Calculated properties

compound; system; theory; remark; result
α-cristobalite SiO2(101) with 4.9 single silanols per nm²; "reaction O-Hf(C5H5)(NMe2)2* + H2O2 → O-Hf(C5H5)(NMe2)(OOH)* + HNMe2 (co-reactant's ligand exchange; following O-H* + HfCp(NMe2)3 → O-Hf(C5H5)(NMe2)2* + HNMe2; the grafted Hf is bonded to one O of the surface), 1.63 nm² cell"; RPBE//r2SCAN+rVV10; not checked against measurements; "adsorption energy of the reactant before it reacts (negative values mean binding) -0.23 eV; energy of reaction between isolated reactants and isolated products -0.87 eV; reaction energy for the lowest-energy site found, between separated reactants and separated products -1.05 eV; reaction energy to the adsorbed product state, referenced to the separated reactants, before desorption -0.41 eV; desorption energy of the gaseous product -0.46 eV"
a-InGaZnO4 (cooling rate 3 K/ps); "O atom (bonded to 3 In and 1 Zn; 3.69 Å from the defect) at interstitial H (charge -1; as a hydroxyl; nearest metals Ga at 2.4 Å, Zn at 2.6 Å, Ga at 2.6 Å, In at 2.7 Å and In at 2.9 Å)"; r²SCAN; "such values missed their lab check; a learned potential made the glass; metals trap two of the electrons, and in HSE06 such forms are almost never as stable as charge +1; includes a lasting rearrangement of the glass"; "nuclear quadrupole coupling constant C_Q of ¹⁷O 1.93 MHz; quadrupole asymmetry parameter η 0.88"